crystal & case & method & remark & result \\
\hline
H-covered Si(110) & reaction SnH4(g) + H* → SnH3* + H2(g) (exchange with a surface group; the molecule's Sn atom gives one of its own H atoms to the leaving group, and takes the surface's) at a surface Si atom, 1.25 nm² cell & RPBE//r2SCAN+rVV10 & not checked against measurements & E$_{ads}$ of the unreacted molecule (negative = bound) 0.10 eV; reaction energy ΔE, separated reactants → separated products -0.06 eV; pre-desorption reaction energy, from separated reactants to adsorbed products -0.05 eV; desorption energy of the gaseous product -0.01 eV \\
6-atom Co cluster on bare Ti-terminated TiN(111) & non-reacted adsorption configuration & PBEsol & the same calculation in r2SCAN+rVV10 missed its lab check; the slab's magnetism may be an artefact & energy of the heaped or upright form less the flat-lying form 1.72 eV \\